RuRhSb$_{2}$ [Pmn2$_{1}$, #31], element: Sb; r2SCAN+rVV10, harmonic; 1D u$_{rms}$(Sb) at 298 K (r2SCAN+rVV10) 0.063 Å